Simulation summary

formula	symmetry	system	method	remark	result
bare Cu(100)	-	band of the antisymmetric deformation of CH3 bonded to N (3 modes per cell) at the reacting site after the step SiMe3(NMe2) → SiMe3* + NMe2*, 1.0 nm² cell	PBEsol	such values missed their lab check in r2SCAN+rVV10; the product may have lower forms	mean harmonic wavenumber weighted by IR intensity 1411 cm-1
niobium disilicide	P6$_{2}$22	Ca diffusing by the vacancy mechanism, Si sublattice, paired with V_Si, rich limits at the elemental references or the onset of spontaneous vacancy formation, other compounds not considered	PBEsol on r2SCAN geometries	the same calculation in r2SCAN missed its lab check; diffusion in real samples may be far faster	diffusion activation energy at the equilibrium vacancy concentration under Nb-rich conditions 2.25 eV; diffusion activation energy at the equilibrium vacancy concentration under Si-rich conditions 3.24 eV
Pt_Ru in a-Ru$_{46}$W$_{28}$N$_{26}$	-	mean across local environments, one per site	RPBE on r2SCAN geometries	not checked against measurements; a learned potential made the glass; the glass settled further at some sites; only 2 sites gave a value	substitutional energy with respect to bulk platinum and bulk ruthenium 0.06 eV
In-Ga-O in the amorphous phase (In:Ga at. ratio 3:1)	-	O atom (neighbours Ga at 1.83 Å (which has 5 O), Ga at 1.99 Å (6 O), In at 2.14 Å (5 O), In at 2.36 Å (5 O); 2.85 Å from the defect) at an O vacancy (charge 0; the missing O was bonded to 4 In; nearest metals In at 1.7 Å, In at 2.3 Å, In at 2.6 Å, In at 2.7 Å and Ga at 2.9 Å)	LAK on r2SCAN geometries	such values missed their lab check; a learned potential made the glass; it may ionize in a larger cell	C_Q(¹⁷O) 2.85 MHz; EFG asymmetry parameter η 0.29
bilayer of α-In2Se3-type Ga2Te3 (fourfold side down) in AbBcA BcCaB stacking	-	sites labeled bottom to top, uppercase for anions and lowercase for cations	r2SCAN+rVV10	rough, as the gap is nearly or fully closed; a layer's own planes slip at some shifts, so it may keep its form only by symmetry	d$_{int}$ (distance between the layers' facing atomic planes) 3.414 Å; rigid-layer shear mode frequency 11.7 cm-1; wavenumber of the rigid-layer breathing mode 18.3 cm-1
non-crystalline In$_{2}$O$_{3}$	-	In atom (bonded to 6 O at 2.13 to 2.28 Å), defect-free quenched configuration #6	r2SCAN	such values missed their lab check, which had only other elements; a learned potential made the glass	nuclear quadrupole interaction constant C_Q(¹¹⁵In) 133 MHz; EFG asymmetry parameter η 0.27
hydroxylated β-Ga$_{2}$O$_{3}$(010) (5.8 terminal OH/nm², 5.8 bridging OH/nm²)	-	C atom (in C4H10Ga; bonded to 3 H and C; C-C 1.54 Å) of the adsorbed product of the step O-H* + GaEt3 → O-GaEt2* + C2H6, coverage 0.73 × 10¹⁴ cm⁻²	HSE06 ΔSCF on r2SCAN+rVV10 geometries	not checked against measurements; the product may have lower forms	ΔE$_{B}$(C 1s) relative to C bound to 3 H and C in the free Ga(C2H5)3 molecule -0.78 eV
*Al(CH$_{2}$CHCH$_{2}$)I$_{2}$ → *AlI$_{2}$ + *CH$_{2}$CHCH$_{2}$ on the Al-terminated (100) facet of NiAl	-	-	RPBE//rev-vdW-DF2	-	activation barrier relative to the adsorbed reactant 0.32 eV; E$_{TS}$ relative to the gas-phase reactant -1.91 eV
wurtzite-type ZnO containing Ge at 2.08% of cation sites and charge-balancing cation vacancies at 2.08% of cation sites	-	cell and ions relaxed to zero stress, single Zn$_{46}$GeO$_{48}$ SQS cell	LDA	not checked against measurements	longitudinal wave velocity along the c axis at constant electric displacement 6.39 km/s
non-crystalline SiO$_{2}$ bearing 4.1 surface OH groups per nm²	-	reaction O-H* + SiH3Cl → O-SiH3* + HCl (first ligand exchange), 1.45 nm² supercell	HSE06-D3(BJ)//r2SCAN+rVV10 with a ωB97M-V cluster correction	r2SCAN+rVV10 missed its lab check on barriers; one patch of a glass that a learned potential made	transition-state energy above the adsorbed reactants 1.09 eV; E$_{TS}$ relative to the separated reactants 0.46 eV; reverse barrier from the adsorbed products 1.06 eV; effective barrier with desorption included (largest climb from any state to a later one along the reaction path) 1.09 eV
Ga-Zn-O in the amorphous phase (Ga:Zn at. ratio 2:1)	-	O atom (bonded to 1 Ga and 2 Zn; 3.13 Å from the defect) at an O vacancy (charge 0; the missing O was bonded to 2 Ga and 1 Zn; nearest metals Ga at 1.5 Å, Ga at 1.6 Å, Zn at 1.6 Å, Zn at 3.7 Å and Ga at 3.8 Å)	r2SCAN	not checked against measurements; a learned potential made the glass; with the core hole its sign may differ	initial-state O 1s core-level shift (CLS) from the mean O binding energy in the defect-free film -0.34 eV; initial-state O 1s core-level binding energy shift relative to the same atom in the defect-free structure 0.04 eV
reaction CoCp(CO)2(g) + 4 O3(g) → Co(s) + 7 CO2(g) + 5/2 H2(g)	-	-	ωB97M(2) with measured sublimation enthalpies	the same calculation in ωB97M-V missed its lab check	ΔH$_{r}$ at 298 K -31.70 eV